Ta₂Se (space group P4/nmm), Ga_Ta (14-fold site), 1 in 16
functional: r²SCAN+D3(BJ)
electronic DOS in a window of about ±0.4 eV centered on the Fermi energy: 0.526 states/eV per atom

Nb₃ZnMg₂ (space group P4/mmm)
functional: PET-OMat-S (machine-learned potential)
mean atomic volume: 18.1 Å³/atom

Ti₅W (space group Cmmm)
functional: r²SCAN-L
electronic DOS in a window of about ±0.4 eV centered on the Fermi energy: 1.473 states/eV per atom

(10-10) MgHfN₂ surface (space group R-3m), 3.7 Å film
functional: PBEsol
calculated Eg: 0.59 eV

Ag3Cu (space group P-6m2)
functional: HSE06
electronic DOS in a window of about ±0.2 eV centered on the Fermi energy: 0.244 states/eV per atom
average band velocity magnitude at EF: 14.65 10⁵ m/s

Ta₃WO₆ (space group R3), Nb_Ta (site 3 of 3), 1 in 12
functional: SCAN+rVV10
remark: doubtful: the cells may differ in a second way, such as a distortion that only some of them made, so their differences needn't come from the stated change
electronic DOS in a window of about ±0.4 eV centered on the Fermi energy: 0.281 states/eV per atom

SrRh4Si3 (space group P4/mmm), neutral Rh vacancy, 32-atom cell, from the pure elements
functional: r²SCAN+D3(BJ)+SOC
remark: doubtful: it includes the strain energy of another functional's geometry
formation energy: 2.86 eV

alpha-MoB2 (space group P6/mmm), Y substituting for Mo, 1 in 8
functional: r²SCAN+SOC
substitutional energy: -1.45 eV